Calculated properties

TASK gives F-decorated O vacancy near the interface of amorphous SiO2 on amorphous InGaZnO4 (interface model 2) (depth in a-SiO2 = 1.7 Å, relative to interface 1) (remark: one site in one model; shallow levels aren't counted; a nearby site is lower; a lower state of another sort isn't counted; includes a wider rearrangement of the stack) an equilibrium trap charge state with EF at Ev of a-InGaZnO4 of 1 e and an equilibrium defect charge in the n-type limit, EF = EC of amorphous InGaZnO4 of -1 e.

TASK gives hafnium substituting for gallium together with added hydrogen near the amorphous Al2O3/amorphous InGaZnO4 interface (depth in a-InGaZnO4 = 3.8 Å, relative to interface 1) (remark: one site in one model; shallow levels aren't counted; includes a wider rearrangement of the stack) an equilibrium trap charge state with EF at Ev of a-InGaZnO4 of 2 e and an equilibrium defect charge in the n-type limit, EF = EC of amorphous InGaZnO4 of 0.00 e.

HSE06 gives complex of one oxygen vacancy and 2 hydrogen atoms near the a-HfO2/a-InGaZnO4 interface (depth in a-InGaZnO4 = 6.3 Å, relative to interface 1) (remark: one site in one model; shallow levels aren't counted; the passivant doesn't stay bonded at the defect; a nearby site is lower; a lower state of another sort isn't counted; includes a wider rearrangement of the stack) an equilibrium trap charge state with EF at Ev of a-InGaZnO4 of 4 e and an equilibrium defect charge in the n-type limit, EF = EC of amorphous InGaZnO4 of 2 e.